{"compound": "Heusler Ni2ZrAl", "method": "LAK", "remark": "not checked against measurements; the lattice has imaginary phonons at 295 K in one or more functionals", "ρ₀λ product (constant mean free path approximation) [×10⁻¹⁶ Ω m²]": 9.73}
{"compound": "monoclinic HfO2", "space_group": "P21/c, #14", "system": "point defect Se(O), at the O site with 3 Hf neighbors (average distance 2.08 Å), spin moment 0 μB in the +6 charge state and 1 μB in the +5 charge state, with the +5 charge state in a metastable structure", "method": "HISS", "remark": "it has rearranged away from the named sites; one charge is never the lowest (negative U); an unsure charge correction; such values missed their lab check", "E_em^vert (e⁻ capture, initial q = +6) [eV]": 2.55, "vertical absorption energy for exciting an electron from the defect at charge +5 to the conduction band [eV]": 6.45}
{"compound": "gaseous iodoethane (EtI)", "system": "C atom (bonded to 2 H, C and I), isolated, in vacuum", "method": "r²SCAN ΔSCF on r²SCAN+rVV10 geometries", "C 1s binding energy (referenced to the vacuum level, calibrated to one measured line) [eV]": 291.64, "C 1s BE shift from C with 4 bonded H neighbors in CH4 vapor [eV]": 0.79, "C 1s XPS shift due to initial-state effects, relative to C with 4 bonded H neighbors in CH4 vapor [eV]": 2.06, "final-state contribution to the C 1s core-level shift relative to C bonded to 4 H in gas-phase CH4 [eV]": -1.27}
{"compound": "AlMe2Cl adsorbed on a free monolayer of WSe2", "system": "coverage 0.66 per nm², intact", "method": "r²SCAN+rVV10", "E_def,surf [eV]": 0.01, "deformation energy of the adsorbate [eV]": 0.12, "adsorbate-slab interaction energy, excluding deformation energies [eV]": -0.70, "nonlocal correlation contribution to the adsorption energy (dispersion) [eV]": -0.34}
{"compound": "hydroxyl-covered anatase TiO2(001) with a terminal OH density of 4.7 × 10¹⁴ cm⁻²", "system": "surface O atom (bonded to H and Ti, and to Ti of the adsorbate; 0.4 Å above the adsorbate-free surface's top heavy atom) beside the adsorbed product of the step O-H* + TiCl4 → O-TiCl3* + HCl, 0.78 nm⁻² coverage", "method": "r²SCAN ΔSCF on r²SCAN+rVV10 geometries", "remark": "its lab check passed, but had no case like this; the real surface's full reconstruction is left out; the product may have lower forms", "oxygen 1s ionisation energy referred to the adsorbate-free surface's vacuum level after calibration against a single measured line [eV]": 537.62, "O 1s CLS relative to the substrate component [eV]": 1.97, "O 1s core-level shift excluding final-state screening, relative to the same line of the substrate [eV]": 0.64, "core-hole screening contribution to the O 1s BE shift relative to the substrate signal [eV]": 1.33}
{"compound": "polar orthorhombic (Pca21) HfO2 with Ba on 3.12% of the cation sites and compensating vacancies on 1.56% of the O sites", "system": "clamped to the polar phase's (001) plane at +2% biaxial strain, in its own lowest orientation, one quasi-random Hf31BaO63 cell", "method": "r2SCAN meta-GGA", "remark": "not checked against measurements", "energy relative to the polar o-phase (Pca2_1) film [meV per formula unit]": -16.4}
{"compound": "gaseous Mo(CO)(CNMe)⁺", "system": "sextet, cation of: carbonyl(methyl isocyanide)molybdenum", "method": "B2GP-PLYP-D3(BJ)//ωB97X-D3(BJ)", "electronic energy of the quartet relative to the sextet [eV]": 0.30}
{"compound": "H-covered Ge(001)-2×1, with its top layer of Si", "system": "band of the bend of SiH bonded to two Ge (the higher in wavenumber of 2 such; one mode per cell) at the reacting site after the step H* + H* → H2(g) (with both atoms from the first of two neighbouring top atoms that aren't dimerised (SiH-H and SiH-H); each site atom also has an outer H), cell area 2.6 nm²", "method": "GGA-PBEsol", "remark": "the product may have lower forms", "harmonic vibrational frequency [cm^-1]": 600}